We ran transition-state theory on r²SCAN+rVV10 on a single Mo atom adsorbed on Cu(100) (remark: this method missed its lab check on barriers; the prefactor is assumed, and may be tenfold off) and found that its rate constant kex(25 °C) per path for exchange with a surface atom is 0.00033 s⁻¹, its rate constant kex(100 °C) per path for exchange with a surface atom is 0.52 s⁻¹, its rate constant kex(250 °C) per path for exchange with a surface atom is 2300 s⁻¹ and its rate constant kex(400 °C) per path for exchange with a surface atom is 240000 s⁻¹.
We ran transition-state theory on PBEsol with r²SCAN+rVV10's prefactor on a lone Ru adatom on the Pd-alloyed Ta(110) surface, with Pd in 25% of top-layer sites (remark: not checked against measurements; the added element's arrangement is assumed; the prefactor is assumed, and may be tenfold off) and found that its rate constant kex(25 °C) per path for exchange with a surface atom is 0.0011 s⁻¹, its rate constant kex(100 °C) per path for exchange with a surface atom is 1.3 s⁻¹, its rate constant kex(250 °C) per path for exchange with a surface atom is 4300 s⁻¹ and its rate constant kex(400 °C) per path for exchange with a surface atom is 380000 s⁻¹.
When a W monomer on a pseudomorphic Pd monolayer supported on W(110) is calculated with transition-state theory on RPBE with r²SCAN+rVV10's prefactor (remark: not checked against measurements; the added element's arrangement is assumed; the prefactor is assumed, and may be tenfold off), the rate constant kex(25 °C) per path for exchange with a surface atom is 7.9e+06 s⁻¹, the rate constant kex(100 °C) per path for exchange with a surface atom is 1.2e+08 s⁻¹, the rate constant kex(250 °C) per path for exchange with a surface atom is 2.6e+09 s⁻¹ and the rate constant kex(400 °C) per path for exchange with a surface atom is 1.4e+10 s⁻¹.
When one Mo adatom on Mo(110) with substitutional Ag at x = 0.25 in the first atomic layer is calculated with transition-state theory on PBEsol with r²SCAN+rVV10's prefactor (remark: not checked against measurements; the added element's arrangement is assumed; the prefactor is assumed, and may be tenfold off), the rate constant kex(25 °C) per path for exchange with a surface atom is 9.1e-14 s⁻¹, the rate constant kex(100 °C) per path for exchange with a surface atom is 1.5e-08 s⁻¹, the rate constant kex(250 °C) per path for exchange with a surface atom is 0.013 s⁻¹ and the rate constant kex(400 °C) per path for exchange with a surface atom is 25 s⁻¹.